Simulation summary

crystal & symmetry & functional & density [g/cm³] & energy above competing phases [meV/atom] & cohesive energy [eV/atom] \\
\hline
KBF2(OH)2 & Cc & r2SCAN+rVV10 & 2.27 & 21 & 4.69 \\